## Si in P3̄m1, no. 164
r²SCAN results
calculated density: 2.17 g cm⁻³
ΔE vs. competing phases: 113 meV atom⁻¹
atomisation energy per atom: 4.56 eV per atom
lab value: Si (diamond cubic, Fd-3m): density 2329 kg/m³, or 2.329 g/cm³ (298 K); Si (diamond, Fd-3m): cohesive energy 4.64 eV per atom (0 K)

## PbMo₆O₁₂ in I4/m, no. 87
HSE06 results
cell volume per atom: 11.7 Å^3/atom

## Zn₂₃SiSe₁₈S₆ in Cm, no. 8
r²SCAN+rVV10 results
net magnetic moment μ: 0.00 μB per atom

## GaAl₈N₉ in P3m1, no. 156
HSE06 results
calculated bandgap energy: 5.26 eV